tetragonal ZrBr4 (zirconium tetrabromide) (space group I4/mmm) by r²SCAN+rVV10 => calculated Eg^dir 1.32 eV
CdTaS2 (space group P63/mmc) by r²SCAN+rVV10 => energy width ΔE of the transparent range above the lowest plasmon resonance 0.08 eV, hyperbolic window width ΔE 0.23 eV, C* (CIE L*C*h) 11, lightness L* 59, CIELAB red–green component -4, colour coordinate b* -10
LiHg3 (space group P63/mmc) by r²SCAN => density ρ 11.75 g cm⁻³, energy above the convex hull of competing phases 7 meV per atom, electronic DOS g(EF) 0.30 per eV per atom
tetragonal Th(CN2)2 (space group I4/mmm) by r²SCAN => ε_inf 4.65, lowest optical phonon frequency at Γ 172 cm^-1, maximum phonon frequency ω_max at Γ (with NAC) 2250 cm^-1
monoclinic Ag2PbBr4 (space group C2/m) by r²SCAN => density ρ 5.94 g cm⁻³, energy above the convex hull of competing phases 25 meV per atom
rhombohedral Lu2IrTe (space group R-3m) by the learned potential PET-MAD, at its own relaxed structure and not DFT's => mean atomic volume of the MLFF-optimized structure 24.85 Å³ per atom, MLFF-predicted E_form after MLFF relaxation -1.088 eV per atom, formation energy with respect to competing phases, with relaxations and energies from the same ML interatomic potential 122 meV per atom
orthorhombic Al(HF2)F2 (space group Cccm) by r²SCAN (remark: without LO-TO splitting) => highest optical phonon frequency at Γ 1578 cm^-1
Ge2As2Te2Se3 (space group P-3m1) by vdW-DF-cx => mean atomic volume 24 Å³ per atom
orthorhombic Li4MgWN4 (space group Pmmn) by r²SCAN => magnetization M 0.0 μB per atom
rhombohedral BiInTe2 (space group R-3m) by HSE06 => calculated band gap 0.0 eV
tetragonal MgHg2 (space group I4/mmm) by PBE => enthalpy of formation -0.1 eV per atom [measured: formation enthalpy -60.5 kJ/mol (298 K, Knudsen effusion mass spectrometry)]
hexagonal Ba3ReN3 (space group P63/m) by r²SCAN+rVV10 => density ρ 6.49 g cm⁻³, energy above the convex hull of competing phases 6 meV per atom, E_coh 5.03 eV per atom, electronic DOS g(EF) 0.57 per eV per atom
orthorhombic Rb2Zn3GaP4 (space group C222) by r²SCAN => mean atomic volume 23 Å³ per atom
tetragonal Hf2ZrGeO8 (space group I-42m) by r²SCAN => magnetization M 0.0 μB per atom
cubic NaHg (space group Pm-3m) by r²SCAN, from the optical spectrum => Drude plasma frequency 7.29 eV
monoclinic H2OF3 (space group P2) by r²SCAN+rVV10 => mean atomic volume 10 Å³ per atom
monoclinic Ho2CuSb4 (space group C2/m) by r²SCAN+rVV10 (remark: 4f moments left out) => magnetization M 0.0 μB per atom
trigonal K5Li5Sb2 (space group P3m1) by phonons alone in r²SCAN, at 300 K => mean free path of conduction electrons at 300 K with the r2SCAN meta-GGA 31.7 nm
monoclinic TiNbSbO6 (space group P21/c) by r²SCAN with independent particles and HSE06's gap, where absorption reaches 1 per μm (remark: by direct transitions alone, 0.15 eV above the indirect gap) => photon energy at which the absorption coefficient reaches 1 μm⁻¹ 3.09 eV
SrBiI (space group I4/mmm) by r²SCAN, from the optical spectrum => Drude plasma frequency 4.18 eV
monoclinic K2Si4O9 (potassium tetrasilicate) (space group C2) by r²SCAN, of the electrons alone, at long wavelengths => refractive index (RI) 1.480, birefringence magnitude 0.003 [measured: K2Si4O9 (amorphous): refractive index 1.495 (at 589 nm)]
NaOH·H2O (space group Pc) by a switching path => intrinsic coercive field 14.7 MV/cm
monoclinic In2Te2S (space group Cc) by r²SCAN+rVV10 => mean atomic volume 33 Å³ per atom
tetragonal Pt4ZnGaSi (space group P4/mmm) by PBEsol => enthalpy of formation -0.6 eV per atom